Calculated properties

[GW (G0W0 from PBEsol)] Al2LiNaO4 [C2/m], +3.6% [001]/[010] shear strain: computed band gap = 8.32 eV
[HSE06@PBE] TaRbCs2O8 [I-42m]: computed band gap = 5.90 eV
[RPBE] Co2Fe3Ti [Cmmm], -3% biaxial strain parallel to (010) (remark: doubtful): computed band gap = 0.00 eV
[HSE06@PBE] ordered Ge0.25Si0.75 [P3m1], -3% biaxial strain parallel to (0001): computed band gap = 0.78 eV